Calculated properties

According to DFT-r2SCAN, a Ga atom (bonded to 5 O; 3.55 Å from the defect) at interstitial H (charge -1; as H on metal; nearest metals In at 1.8 Å, Zn at 1.9 Å, Zn at 2.1 Å, Zn at 2.3 Å and In at 3.2 Å) in a-InGaZnO4 (cooling rate 3 K/ps) (remark: not checked against measurements; a learned potential made the glass; usually not the lowest form at this charge; includes a lasting rearrangement of the glass; without the cell's charged background, about 0.2 eV higher per unit of positive charge; with the core hole its sign may differ) has an initial-state Ga 1s binding-energy shift (relative to its element's mean in the defect-free film) of -0.40 eV and an initial-state Ga 1s binding-energy shift (relative to the same atom without the defect) of -0.01 eV. According to DFT-r2SCAN, a Ga atom (bonded to 4 O; 3.77 Å from the defect) (the higher in shift of 2 such) at an O vacancy holding one H (charge -1; as H on metal; the missing O was bonded to 1 In and 2 Ga; nearest metals Ga at 1.4 Å, In at 1.9 Å, Ga at 2.1 Å, In at 3.4 Å and Ga at 3.5 Å) in In-Ga-Zn oxide (amorphous, 1:4:1 metal atomic ratio) (remark: not checked against measurements; a learned potential made the glass; metals trap two of the electrons, and in HSE06 such forms are almost never as stable as charge +1; without the cell's charged background, about 0.2 eV higher per unit of positive charge; with the core hole its sign may differ) has an initial-state Ga 1s binding-energy shift (relative to its element's mean in the defect-free film) of 0.25 eV and an initial-state Ga 1s binding-energy shift (relative to the same atom without the defect) of 0.04 eV. According to DFT-r2SCAN, a Ga atom (bonded to 4 O; 3.09 Å from the defect) at interstitial H (charge -1; as a hydroxyl; nearest metals Zn at 2.3 Å, Zn at 2.6 Å, Zn at 2.6 Å, In at 2.7 Å and Ga at 3.0 Å) in In-Ga-Zn oxide (amorphous, 5:1:3 metal atomic ratio) (remark: not checked against measurements; a learned potential made the glass; it may ionize in a larger cell; metals trap two of the electrons, and in HSE06 such forms are almost never as stable as charge +1; without the cell's charged background, about 0.2 eV higher per unit of positive charge; with the core hole its sign may differ) has an initial-state Ga 1s binding-energy shift (relative to its element's mean in the defect-free film) of 0.39 eV and an initial-state Ga 1s binding-energy shift (relative to the same atom without the defect) of 0.08 eV. According to DFT-r2SCAN, a Ga atom (bonded to 5 O; 2.47 Å from the defect) at interstitial H (charge -1; as a hydroxyl; nearest metals Ga at 2.5 Å, Ga at 2.6 Å, Ga at 2.6 Å, Ga at 2.6 Å and In at 2.6 Å) in In-Ga-Zn oxide (amorphous, 1:2:1 metal atomic ratio) (remark: not checked against measurements; a learned potential made the glass; metals trap two of the electrons, and in HSE06 such forms are almost never as stable as charge +1; without the cell's charged background, about 0.2 eV higher per unit of positive charge; with the core hole its sign may differ) has an initial-state Ga 1s binding-energy shift (relative to its element's mean in the defect-free film) of -0.23 eV and an initial-state Ga 1s binding-energy shift (relative to the same atom without the defect) of -0.03 eV. According to DFT-r2SCAN, a Ga atom (bonded to 5 O; 3.80 Å from the defect) at interstitial H (charge -1; as a hydroxyl; nearest metals Ga at 2.4 Å, In at 2.7 Å, In at 2.9 Å, Zn at 2.9 Å and In at 3.1 Å) in In-Ga-Zn oxide (amorphous, 2:1:1 metal atomic ratio) (remark: not checked against measurements; a learned potential made the glass; the structure isn't a minimum in HSE06; it may ionize in a larger cell; metals trap two of the electrons, and in HSE06 such forms are almost never as stable as charge +1; includes a lasting rearrangement of the glass; without the cell's charged background, about 0.2 eV higher per unit of positive charge; with the core hole its sign may differ) has an initial-state Ga 1s binding-energy shift (relative to its element's mean in the defect-free film) of -0.12 eV and an initial-state Ga 1s binding-energy shift (relative to the same atom without the defect) of -0.28 eV. At the DFT-r2SCAN level, a Ga atom (bonded to 4 O; 3.30 Å from the defect) at an O vacancy holding one H (charge -1; as H on metal; the missing O was bonded to 3 Ga; nearest metals Ga at 1.4 Å, In at 2.1 Å, Zn at 2.4 Å, Ga at 3.3 Å and Ga at 3.4 Å) in In-Ga-Zn oxide (amorphous, 1:3:2 metal atomic ratio) (remark: not checked against measurements; a learned potential made the glass; metals trap two of the electrons, and in HSE06 such forms are almost never as stable as charge +1; without the cell's charged background, about 0.2 eV higher per unit of positive charge; with the core hole its sign may differ) shows an initial-state Ga 1s binding-energy shift (relative to its element's mean in the defect-free film) of -0.15 eV and an initial-state Ga 1s binding-energy shift (relative to the same atom without the defect) of -0.09 eV. At the DFT-r2SCAN level, a Ga atom (bonded to 4 O; 3.15 Å from the defect) at an O vacancy (charge +2; the missing O was bonded to 2 In and 2 Ga; nearest metals Ga at 2.0 Å, In at 2.4 Å, In at 3.0 Å, Ga at 3.1 Å and In at 3.3 Å) in amorphous In-Ga mixed oxide with a molar In-to-Ga ratio of 1:5 (remark: not checked against measurements; a learned potential made the glass; includes a lasting rearrangement of the glass; without the cell's charged background, about 0.2 eV higher per unit of positive charge; with the core hole its sign may differ) shows an initial-state Ga 1s binding-energy shift (relative to its element's mean in the defect-free film) of -0.02 eV and an initial-state Ga 1s binding-energy shift (relative to the same atom without the defect) of 0.38 eV. According to DFT-r2SCAN, a Ga atom (bonded to 5 O; to 4 O without the defect; 2.37 Å from the defect) at interstitial H (charge -1; as a hydroxyl; nearest metals Ga at 2.4 Å, Ga at 2.4 Å, Ga at 2.5 Å, Ga at 2.8 Å and Ga at 3.2 Å) in amorphous Ga2O3 (a-Ga2O3) (remark: not checked against measurements; a learned potential made the glass; metals trap two of the electrons, and in HSE06 such forms are almost never as stable as charge +1; includes a lasting rearrangement of the glass; without the cell's charged background, about 0.2 eV higher per unit of positive charge; with the core hole its sign may differ) has an initial-state Ga 1s binding-energy shift (relative to its element's mean in the defect-free film) of -0.03 eV and an initial-state Ga 1s binding-energy shift (relative to the same atom without the defect) of 0.03 eV. According to DFT-r2SCAN, a Ga atom (bonded to 4 O; 3.94 Å from the defect) at an O vacancy (charge +2; the missing O was bonded to 1 In, 1 Ga and 1 Zn; nearest metals In at 2.2 Å, Zn at 2.3 Å, Ga at 2.8 Å, Zn at 3.1 Å and Zn at 3.4 Å) in In-Ga-Zn oxide (amorphous, 1:1:4 metal atomic ratio) (remark: not checked against measurements; a learned potential made the glass; without the cell's charged background, about 0.2 eV higher per unit of positive charge; with the core hole its sign may differ) has an initial-state Ga 1s binding-energy shift (relative to its element's mean in the defect-free film) of 0.19 eV and an initial-state Ga 1s binding-energy shift (relative to the same atom without the defect) of 0.12 eV. At the DFT-r2SCAN level, a Ga atom (bonded to 4 O; 3.69 Å from the defect) at interstitial H (charge -1; as a hydroxyl; nearest metals Ga at 2.4 Å, Ga at 2.5 Å, In at 2.7 Å, Ga at 2.8 Å and In at 3.0 Å) in amorphous In-Ga mixed oxide with a molar In-to-Ga ratio of 3:1 (remark: not checked against measurements; a learned potential made the glass; it may ionize in a larger cell; metals trap two of the electrons, and in HSE06 such forms are almost never as stable as charge +1; includes a lasting rearrangement of the glass; without the cell's charged background, about 0.2 eV higher per unit of positive charge; with the core hole its sign may differ) shows an initial-state Ga 1s binding-energy shift (relative to its element's mean in the defect-free film) of 0.21 eV and an initial-state Ga 1s binding-energy shift (relative to the same atom without the defect) of -0.17 eV. At the DFT-r2SCAN level, a Ga atom (bonded to 4 O; to 5 O without the defect; 3.45 Å from the defect) at an O vacancy holding one H (charge +1; as H on metal; the missing O was bonded to 2 Ga and 2 Zn; nearest metals Ga at 1.9 Å, Zn at 2.0 Å, Zn at 2.3 Å, Ga at 2.4 Å and Ga at 3.2 Å) in amorphous Ga-Zn mixed oxide with a molar Ga-to-Zn ratio of 5:1 (remark: not checked against measurements; a learned potential made the glass; without the cell's charged background, about 0.2 eV higher per unit of positive charge; with the core hole its sign may differ) shows an initial-state Ga 1s binding-energy shift (relative to its element's mean in the defect-free film) of -0.34 eV and an initial-state Ga 1s binding-energy shift (relative to the same atom without the defect) of 0.04 eV. According to DFT-r2SCAN, a Ga atom (bonded to 5 O; 3.89 Å from the defect) at an O vacancy holding one H (charge +1; as H on metal; the missing O was bonded to 2 In and 1 Ga; nearest metals In at 2.0 Å, In at 2.1 Å, Ga at 2.8 Å, In at 3.1 Å and Ga at 3.2 Å) in amorphous In-Ga mixed oxide with a molar In-to-Ga ratio of 2:1 (remark: not checked against measurements; a learned potential made the glass; includes a lasting rearrangement of the glass; without the cell's charged background, about 0.2 eV higher per unit of positive charge; with the core hole its sign may differ) has an initial-state Ga 1s binding-energy shift (relative to its element's mean in the defect-free film) of -0.33 eV and an initial-state Ga 1s binding-energy shift (relative to the same atom without the defect) of 0.02 eV.